compound & symmetry & case & theory & remark & result \\
\hline
MoAsF & R3m & sheet, 1 layer & HSE03 & doubtful & electron affinity 4.4 eV \\
CaNiZnP$_2$ & I$\bar{4}$m2, no. 119 & (100) surface, slab thickness = 5.8 Å & r2SCAN & - & surface energy 1.0 J/m² \\
AgAl & P-6m2, #187 & (11-20)-oriented surface, film thickness 8.9 Å & PBE & - & mean distance to the nearest neighbour 2.711 Å; distance between the film's outermost nuclei 7.183 Å; shortest distance between two atoms 2.669 Å \\
Cd5SeTe4 & Cm & - & Stillinger-Weber (force field) & - & volume 33 Å³ per atom \\
O$_5$TiW & Cc, #9 & Nb incorporated on the W sublattice, substituted fraction x = 1/4 & r2SCAN & - & net spin moment of the cell 1 μB; largest spin moment on one atom 0.265 μB \\
PbSe & Cmcm, #63 & freestanding sheet, N = 2 layers & LDA & - & ionization potential 4.8 eV \\
orthorhombic GeNi & Pnma, #62 & (100)-oriented surface, film thickness 10.8 Å & PBEsol & doubtful: it includes the strain energy of another functional's geometry & surface energy 2.1 J/m² \\
Na2MoO4 & Fd-3m & Ta substituting for Mo, 1 in 8 & SCAN & - & net spin moment of the cell 1 μB; largest spin moment on one atom 0.199 μB \\
Ta3Ti & Fm-3m & - & PBE & - & density 13.65 g/cm³; mean distance to the nearest neighbour 2.858 Å; lattice constant a 6.599 Å; mean distance from Ta to its 8 nearest neighbours 2.858 Å; mean distance from Ti to its 8 nearest neighbours 2.858 Å \\
ordered LaAl$_{0.5}$Ga$_{0.5}$O$_3$ & R-3, #148 & - & PBEsol & - & mean electronic relative permittivity 4.763; long-wavelength refractive index (mean over directions) 2.183; birefringence (extraordinary less ordinary index) -0.041 \\
Ni$_2$O$_4$Zn & I4$_1$/a, #88 & Li incorporated on the Zn sublattice, substituted fraction x = 1/4 & PBEsol & - & density of states within about 0.4 eV of the Fermi level 0.521 states/eV per atom; spin polarisation near the Fermi level 73.70 %; net spin moment of the cell 6.924 μB; largest spin moment on one atom 0.672 μB \\
As$_{12}$LaOs$_4$ & Im-3, #204 & neutral missing Os atom, cell size N$_{atoms}$ = 34 & PBE & - & density of states within about 0.4 eV of the Fermi level 0.226 states/eV per atom \\